First-principles data

PBEsol gives the (11-20) surface of Ti2InN in R-3m (4.6 Å film) a density of states N(E) averaged over approximately EF ± 0.2 eV of 0.524 states/eV per atom.
HISS gives the (100) surface plane of Ba2TaAs3 in Cmcm (thickness t = 6.4 Å) (remark: doubtful) a density of states N(E) averaged over approximately EF ± 0.2 eV of 0.380 states/eV per atom.
SG4 gives the (110) surface plane of Au2Cu3 in Immm (thickness t = 8.6 Å) a density of states N(E) averaged over approximately EF ± 0.2 eV of 0.333 states/eV per atom.
HSE06 predicts that the (100) surface plane of Ta4Pt in I4/m (thickness t = 3.5 Å) has a density of states N(E) averaged over approximately EF ± 0.2 eV of 0.584 states/eV per atom.
v2-sregTM predicts that the (110) surface plane of LuNiAl2 in Cmcm (thickness t = 11.1 Å) has a density of states N(E) averaged over approximately EF ± 0.2 eV of 0.588 states/eV per atom.
HSE06 predicts that the (110) surface of CaSc4Pd5 in P4/mmm (4.7 Å film) has a density of states N(E) averaged over approximately EF ± 0.2 eV of 0.472 states/eV per atom.
PBEsol gives LaYNiCu in F-43m a density of states N(E) averaged over approximately EF ± 0.2 eV of 0.781 states/eV per atom, a ⟨vF⟩ of 3.877 10⁵ m/s, a G_Hill of 25.12 GPa, a Hill-averaged Young's modulus of 67.84 GPa, a single-crystal elastic constant C11 of 117.1 GPa and a single-crystal elastic constant C12 of 54.93 GPa.
r2SCAN+rVV10 gives the (11-20) surface plane of Ni3GeSi in P-6m2 (thickness t = 5.7 Å) a density of states N(E) averaged over approximately EF ± 0.2 eV of 0.541 states/eV per atom.
HSE06 predicts that a thin film exposing the (0001) face of Pt2Au (film thickness ~14 Å, {111}-oriented with respect to the parent cubic axes, Ir in place of the outermost Pt) has a density of states N(E) averaged over approximately EF ± 0.2 eV of 0.946 states/eV per atom.
WC gives a (101) film of NbPd (about 9 Å thick ({111} on the underlying cubic axes)) a density of states N(E) averaged over approximately EF ± 0.2 eV of 0.998 states/eV per atom.
PBEsol predicts that the (100) surface plane of ZrTi2C3 in I4/mmm (thickness t = 9.4 Å) has a density of states N(E) averaged over approximately EF ± 0.2 eV of 0.369 states/eV per atom.
AM05 gives the (11-20) surface plane of HfZrCN in P3m1 (thickness t = 6.4 Å) a density of states N(E) averaged over approximately EF ± 0.2 eV of 0.416 states/eV per atom.